| formula | space group | system | method | remark | result |
|---|---|---|---|---|---|
| YAl2BN4 | Pm | - | DFT (PBE) | doubtful | mh* (harmonic average over directions) 1.111 m_0 |
| Hf3ZrO8 | P-1 | - | r2SCAN+rVV10 | doubtful | mh* (harmonic average over directions) 1.308 m_0 |
| InGaAl2O6 | R3 | uniaxial strain ∥ [11-20]: +1.5% | DFT (PBEsol) | doubtful | mh* (harmonic average over directions) 1.642 m_0 |
| Y2ScGaN4 | P4mm | using the Y2ScInN4 cell parameters | WC | - | mh* (harmonic average over directions) 0.350 m_0 |
| In2GaAl2N5 | R3m | - | mBJ | - | mh* (harmonic average over directions) 0.705 m_0 |
| MnAl2O4 spinel | Fd-3m | - | DFT (PBEsol) | doubtful | mh* (harmonic average over directions) 4.106 m_0 |
| BaFCl | P4/nmm | using the PbFCl cell parameters | DFT (r2SCAN) | doubtful | mh* (harmonic average over directions) 1.466 m_0 |
| ZnSiN2 | R3m | - | vdW-DF-C09 | - | mh* (harmonic average over directions) 0.554 m_0; polycrystalline shear modulus in the Voigt-Reuss-Hill approximation 90.63 GPa; Young's modulus (Voigt–Reuss–Hill average) 232.2 GPa; elastic stiffness constant C11 316.7 GPa; elastic stiffness constant C12 107.8 GPa |